Computed values

Formula & Symmetry & Case & Functional & Remark & Result \\
\hline
one absorbed water molecule (undissociated or split into a hydroxyl pair) in an amorphous oxide with cation ratio In:Ga:Zn = 2:1:1 & - & charge 0, as two hydroxyls, with O bonded to Zn at 1.97 Å, Zn at 2.04 Å, Ga at 2.08 Å, and O bonded to Zn at 2.01 Å, In at 2.23 Å, In at 2.35 Å & DFT (r2SCAN) & a learned potential made the glass & highest harmonic LVM wavenumber of the defect in a rigid host 3561 cm-1; mean q_Bader of that O -1.28 e \\
perovskite SrZrO3 & - & (111) film at 0% biaxial strain, space group Pnma, pseudocubic axes a ≤ b ≤ c, single domain at 0 K and fixed strain & DFT-LDA & not checked against measurements & lowest principal static dielectric constant 31.5; intermediate principal static dielectric constant 34.0; static dielectric constant κ along the highest-permittivity principal axis 35.2 \\
bare RuAl(110) & - & C atom (in CO; bonded to O, and to 2 Ru and Al of the surface) of reacted Cr(CO)6 (split into C5CrO5 (on Al and Ru) and CO (on Al and Ru)), coverage 1.00 per nm² & RPBE ΔSCF on r²SCAN+rVV10 geometries & its lab check passed, but had no case like this; other products may be lower & binding energy E_b of the carbon 1s level with respect to the Fermi energy after calibration to one experimental line 285.40 eV \\
Si(100)-(2×1), with one F on each dimer atom & - & O atom (in CO; bonded to C) of reacted CO (inserted into a surface Si-Si bond), coverage 0.85 per nm² & HSE06 ΔSCF on r²SCAN+rVV10 geometries & not checked against measurements; other products may be lower; less sure, as electrons probably drifted into a level that the hole pulls down & ΔBE(O 1s) vs. O bonded to C in CO(g) -5.52 eV \\
gaseous nBuNH2 & - & name: butylamine & ωB97X-D3(BJ) & - & bond distance d(C–H) 1.104 Å; length of the C-C bond 1.531 Å; bond distance d(C–N) 1.463 Å; bond distance d(N–H) 1.014 Å \\
amorphous 3:1:1 indium-gallium-zinc oxide & - & O atom (bonded to 2 In and 1 Ga; to 2 In, 1 Ga and 1 Zn without the defect; 3.53 Å from the defect) at interstitial H (charge -1; as H on metal; nearest metals In at 1.8 Å, In at 2.2 Å, Ga at 2.9 Å, In at 3.0 Å and Zn at 3.7 Å) & DFT (r2SCAN) & not checked against measurements; a learned potential made the glass; usually not the lowest form at this charge; includes a lasting rearrangement of the glass; without the cell's charged background, about 0.2 eV higher per unit of positive charge; with the core hole its sign may differ & ΔE_B(O 1s, initial state) with respect to the pristine-film O average 0.42 eV; initial-state O 1s core-level binding energy shift relative to the same atom in the defect-free structure -0.13 eV \\
clean W(110) vs. amorphous SiO2 with 4.1 OH/nm² & - & initial uptake of tetrakis(ethylmethylamido)hafnium after the inhibitor (dimethylamino)trimethylsilane (100 Pa; a layer with a one-molecule gap in each cell wherever it stays), P_prec = 10 Pa & transition-state theory on rev-vdW-DF2//r²SCAN+rVV10 (no better than guessing on published processes) & this method missed its lab check on sticking probabilities; first steps on ideal surfaces, not a film's selectivity; one patch of a glass that a learned potential made; the slab has a lower form; this approach missed its lab check on selectivity; uptake on SiO2 is rough & orders of magnitude by which uptake on W(110) is faster than on SiO2 at 150 °C 10.1; orders of magnitude by which uptake on W(110) is faster than on SiO2 at 250 °C 10.4 \\
interstitial F in non-crystalline In-Ga oxide of metal ratio In:Ga = 2:1 & - & site where it relaxes to a fluoride ion in the -1 charge state, d(F–In) = 2.09, 2.40, 2.41 Å, E_F = E_C, μ_F = ½E(F2) & DFT (r2SCAN) & a learned potential made the glass; not checked against measurements; one site in one model; includes a lasting rearrangement of the glass & formation energy in charge state -1 -2.91 eV \\
gaseous CH3OO & - & name: methylperoxyl radical & ωB97M-V//ωB97X-D3(BJ) & - & adiabatic electron affinity EA_ad 1.03 eV \\
freestanding (110)-oriented monoclinic ZrO2 (P21/c) thin film with a thickness of 8 cation layers & - & O → 2 F substitution, 3 per 39 Å² on each side & r²SCAN+rVV10 & not checked against measurements; the k-mesh can miss a band edge & energy from the valence band maximum to the vacuum level (average of both surfaces) 9.79 eV; E_vac − E_CBM averaged over both faces 5.42 eV; calculated electronic band gap (counting any surface states) 4.37 eV \\
bimolecular gas-phase insertion step SiHCl + SiH(CH3)3 → CH3Si(CH3)2SiH2Cl & - & - & ωB97M-V//ωB97X-D3(BJ) & this method missed its lab check on activation energies & ΔH‡(298 K) relative to separated reactants on the singlet surface -11.0 kJ mol⁻¹ \\
dehydrated surface of amorphous SiO2 bearing strained, exposed Si centers and 1.4 free OH groups per square nanometer & - & reaction MoO2Cl2 → MoO2Cl2* (in which the surface's O-Si bond parts) at a full inhibitor layer of aniline (bound by aniline → C6H6N* + H*; 1.4 per nm²), cell footprint 1.45 nm², gas pressure set to 10 Pa & transition-state theory on optB88-vdW//r²SCAN+rVV10 & not checked against measurements; one patch of a glass that a learned potential made; the slab has a lower form; with estimated vibrations & Arrhenius activation energy E_a with the adsorbed state as initial state, T = 400 °C 0.71 eV; log10 of the surface reaction rate constant relative to the adsorbed state, k in s⁻¹, T = 400 °C 7.9; base-10 logarithm of the reverse rate coefficient in s⁻¹ at 400 °C 4.6; log10 of the forward rate per site in s⁻¹ at 400 °C, ignoring the reverse reaction -0.9 \\
dissociative electron ionisation of an isolated CF3CH2CF3 molecule into CF3CH2CF2⁺, atomic fluorine and 2 outgoing electrons & - & parent molecule: 1,1,1,3,3,3-hexafluoropropane & B2GP-PLYP-D3(BJ)//ωB97X-D3(BJ) & this method's mean absolute error is over its lab check's limit & 0 K thermochemical threshold energy 13.54 eV \\
the reaction AlH(CH3)I* → AlHI* + CH3* on Al-terminated Al3Ta(110) & - & - & RPBE//rev-vdW-DF2 & this method puts whole depositions too far uphill & reaction energy E_rxn, non-interacting separate adsorbates 0.57 eV \\
non-crystalline silicon oxycarbide containing 9 atom % C but no H (simulation cell Si42C10O64) & - & reaction Si-C + H2O → Si-OH + H-C of one molecule with one Si-C bond, for one 2.05 Å bond picked to give a low-energy transition state, where C bonded to 4 Si (at 100°, 101° and 113° to the bond) is displaced from Si bonded to 2 O and 2 C & r²SCAN+rVV10 & not checked against measurements; the glass is a bond-switching model & energy of the unreacted molecule adjacent to the bond vs. the isolated molecule and guest-free glass -0.44 eV \\
Lu2Au2In & P4/mbm & r2SCAN structure & r²SCAN + Boltzmann transport with a constant mean free path & not checked against measurements & transverse ordinary magnetoresistance Δρ/ρ_0 (three-axis mean, B × mean free path = 100 T·nm) 3.2 %; transverse ordinary magnetoresistance Δρ/ρ_0 (three-axis mean, B × mean free path = 1000 T·nm) 64 %; orbital LMR at B × MFP = 100 T nm (mean of three axes) 2.1 %; orbital LMR at B × MFP = 1000 T nm (mean of three axes) 28 % \\
gas-phase dissociative ionization e⁻ + ZnEt2(thf) → ZnEt(thf) + C2H5⁺ + 2 e⁻ & - & thf: tetrahydrofuran & ωB97M-V//ωB97X-D3(BJ) & not checked against measurements & 0 K thermochemical threshold energy 10.94 eV \\
dissociative ionization of gaseous InI3 into InI2 + I⁺ + 2 e⁻ by electron impact & - & - & B2GP-PLYP-D3(BJ)//ωB97X-D3(BJ) & not checked against measurements & 0 K thermochemical threshold energy 12.83 eV \\
one Ta atom on free-standing monolayer 1H-WS2 with one W vacancy & - & - & rev-vdW-DF2 on r²SCAN+rVV10 geometries & the same calculation in r2SCAN+rVV10 missed its lab check & depth of the deepest binding site below the free-atom energy (positive if bound) 15.23 eV; energy relative to an adatom on the pristine sheet at its deepest site -12.99 eV \\
amorphous 1:1:4 indium-gallium-zinc oxide & - & Zn atom (bonded to 4 O; 3.30 Å from the defect) at an O vacancy (charge 0; the missing O was bonded to 4 Zn; nearest metals Zn at 1.5 Å, Zn at 1.8 Å, Zn at 1.9 Å, Zn at 2.8 Å and Zn at 3.3 Å) & LAK on r²SCAN geometries & such values missed their lab check; a learned potential made the glass & ⁶⁷Zn C_Q 25.3 MHz \\
a-HfO2 (6.7 OH/nm²) & - & HfCl4 adsorbed on a full inhibitor layer of 3-hexyne (bound by hexyne + H* → C6H11*; 2.5 per nm²), cell footprint 1.19 nm², gas pressure set to 10 Pa & transition-state theory on ωB97M-V//r²SCAN+rVV10 & not checked against measurements; one patch of a glass that a learned potential made; with estimated vibrations & log₁₀ of the equilibrium fractional surface coverage of the undissociated molecule at 250 °C, reactions excluded 0.0 \\
exchange reaction WOCl4(g) + SiH2Cl2(g) → WH(O)Cl3(g) + SiHCl3(g) & - & - & r²SCAN-D4//ωB97X-D3(BJ) & not checked against measurements & ΔH‡(298 K) relative to separated reactants on the singlet surface 74.1 kJ mol⁻¹ \\
gas-phase reaction Sn(acac)2 → Sn(acac) + acac & - & acac: acetylacetonato & PBE0-D3(BJ) & - & shortest Sn-O distance to the leaving ligand in the reactant 2.145 Å; largest Sn-O separation between the centre and the leaving ligand in the reactant 2.272 Å; Σ(Wiberg-Mayer bond orders) to the leaving ligand 0.82; q_Bader(leaving ligand) in the reactant -0.73 e; bond snapping energy (electronic, unrelaxed fragments) 414 kJ mol⁻¹ \\
C2H6 adsorbed on hydroxylated wurtzite ZnO(10-10), with 3.0 terminal OH, 3.0 bridging OH and 3.0 H2O per nm² & - & coverage 0.75 per nm², intact & r²SCAN+rVV10 & not checked against measurements & binding energy to the surface (negative if bound) -0.30 eV \\
the gas-phase dissociative ionization e⁻ + SiFI3 → SiFI2 + I⁺ + 2 e⁻ & - & - & B2GP-PLYP-D3(BJ)//ωB97X-D3(BJ) & not checked against measurements & 0 K thermochemical threshold energy 13.24 eV \\
CH2CN adsorbed on Cu(111) & - & - & RPBE//rev-vdW-DF2 & the same calculation in rev-vdW-DF2 missed its lab check & reaction energy to form it from the gases CH4, NH3 and H2 4.54 eV \\
process H2O2 + SiH2(SiH3)2 → H2O + SiH(OH)(SiH3)2 in the aqueous phase & - & solutes in molecular (undissociated) form, 1 M in pure water, implicit solvation only & r²SCAN-D4/SMD//B3LYP-D4 & checked against only a few measurements & Δ_rG(25 °C) -395.1 kJ mol⁻¹ \\
gas-phase dissociation AlMe(SiMe3)⁺ → Al(SiMe3)⁺ + CH3 & - & - & ωB97M-V//ωB97X-D3(BJ) & not checked against measurements & reaction energy for dissociation at 0 K 3.09 eV \\
a 4-layer stack of WS2 in AbA BaB AcA CaC stacking & - & sites lettered from the bottom, anions in capitals & HSE06 on r²SCAN+rVV10 geometries & not checked against measurements & atom-averaged electrostatic potential of layer 2 minus that of layer 1 (counting from the bottom) 6.1 mV; atom-averaged electrostatic potential of layer 3 minus that of layer 2 (counting from the bottom) -48.9 mV; atom-averaged electrostatic potential of layer 4 minus that of layer 3 (counting from the bottom) -6.5 mV \\
first transition state encountered when aqueous Cl⁻ breaks the Sn-O bond of Sn(OH)3-OSn(OH)3 (a cluster representing SnO2) & - & 3 further explicit waters, etchant at 1 mol/L, a path on which the metal first binds the new group; at this point: Sn-Cl forms & ωB97M-V/SMD//B3LYP-D4 & - & Sn–O(leaving group) Wiberg bond index 0.40; IAO atomic charge at the Sn centre 1.94 e; net atomic charge of the leaving O from IAO population analysis -0.86 e; Sn-Cl Wiberg bond order (forming bond) 0.11 \\
freestanding Al2O3 thin film with (001) surfaces and 6 cation layers derived from the bulk θ structure (C2/m) & - & indexed on a 11.8 × 2.9 × 5.6 Å cell, 2×1 cell, with 1 × (3 O replaced by 2 N) on each face per 34 Å² cell & PBEsol on r²SCAN+rVV10 geometries & not checked against measurements & surface energy σ (mean of both faces, relative to the crystal and free NH3 and H2O at 0 K) 4.22 J/m^2; energy relative to the bulk α (corundum, R-3c) phase and free NH3 and H2O at 0 K 845.1 meV per cation; energy of the crystal that it was cut from relative to the bulk α (corundum, R-3c) phase 94.7 meV per cation; reaction energy ΔE of the bare slab with NH3, giving off H2O, per 3 O removed and 2 N incorporated (ΔE < 0 favourable) 3.986 eV; abs. face-to-face vacuum-level offset 0.00 eV \\
Cu atom dissolved interstitially in amorphous ZrSiO4 & - & ensemble mean over amorphous models, lowest-energy site in each & DD-PBE0 on r²SCAN geometries & not checked against measurements; a learned potential made the glass & transition level ε(2+/+) measured from the VBM 3.10 eV \\